Simulation summary

When the reaction PCl2* → PCl* + Cl* (decomposition of an adsorbed fragment; the group's Cl moves to a surface Si atom that is two bonds from its site, and its P atom bonds to a surface Si atom that is two bonds from its site) at the two atoms of one dimer (Si-PCl2 and Si-Cl) on otherwise clean Si(001)-2×1 (2.36 nm² cell) is calculated with rev-vdW-DF2//r²SCAN+rVV10 (remark: r2SCAN+rVV10 missed its lab check on barriers; a bare dimer is flat rather than buckled in some state), the activation barrier is 0.18 eV and the reverse barrier is 0.87 eV.

When the reaction C5H9O2* + H2O → tBuCOOH + OH* at a full inhibitor layer of pivalic acid (bound by tBuCOOH + OH* → C5H9O2* + H2O; 2.8 per nm²) on OH-terminated amorphous SiO$_{2}$ (4.1 OH nm⁻²) (1.45 nm² surface unit cell) is calculated with r²SCAN+rVV10 (remark: this method missed its lab check on layers' densities and losses; a higher saddle may lie on the way; one patch of a glass that a learned potential made; the slab has a lower form), the activation barrier (from the adsorbed state) is 0.78 eV and the transition-state energy (relative to the separated reactants) is 0.28 eV.